1. Cu₃Al (Pmmn, #59), free-standing wire, 0.47 nm across and running along [100],, stoichiometry Al₂Cu₄, 6 atoms per cell along the wire, b longer than a: DFT-r2SCAN mean relative bond-length change Δd/d_0 on relaxing the ideal bulk-truncated structure -3.1 %, maximum wire width measured from nucleus to nucleus 2.8 Å
2. bare (0001) β-Si₃N₄, Co atom (bonded to 4 C and Co) of intact adsorbed dicobalt hexacarbonyl tert-butylacetylene, adsorption density 0.67 nm⁻²: PBEsol ΔSCF on r²SCAN+rVV10 geometries (remark: not checked against measurements; the surface is metastable, as it has a lower form; partly dissociated, with a bond stretched by over 18%; at best metastable, as a reacted form is lower; a bond of the surface opens; less sure for a transition metal in a compound) core-level Co 2p3/2 binding-energy shift (relative to Co bonded to 5 C and Co in gaseous CCTBA) -0.89 eV